Calculated properties

According to LAK, Sn3SiO8 (space group P-4m2) (remark: doubtful: it includes the strain energy of another functional's geometry) has a SiO2–SnO2 mixing energy (Fd-3m endmembers as reference) of 27.14 meV/atom.